Computed values

A Si_i (q = 0) center in tetragonal PbGeSi14 (P-42m) (32-atom cell, from the pure elements) was studied in PET-OMat-S (machine-learned potential), where its ΔEf equals 2.75 eV. A Te_i (q = 0) center in trigonal ordered In0.25Ga0.75Te (P3m1) (32-atom cell, from the pure elements) was studied in rev-vdW-DF2 (remark: doubtful: it includes the strain energy of another functional's geometry), where its ΔEf equals 1.37 eV. A Va_N (q = 0) center (next to 1 Sc and 4 Y) in monoclinic ordered YSc1.5Al0.5N3 (Cm) (36-atom cell, from the pure elements) was studied in PBEsol, where its ΔEf equals 3.13 eV. An O_i (q = 0) center in rutile IrO2 (24-atom cell, Ir-rich) was studied in r2SCAN, where its ΔEf equals 4.96 eV.